compound; case; theory; remark; reaction barrier with respect to the adsorbed initial state [eV]; transition-state energy relative to the separated reactants [eV]; reverse barrier from the adsorbed products [eV]
amorphous SiO2 with a surface OH density of 4.1 nm⁻²; reaction O-H* + AlMe3 → O-AlMe2* + CH4 (first ligand exchange), 1.45 nm² cell; rev-vdW-DF2//r2SCAN+rVV10; "r2SCAN+rVV10 missed its lab check on barriers; one patch of a glass that a learned potential made"; 0.14; -0.84; 1.59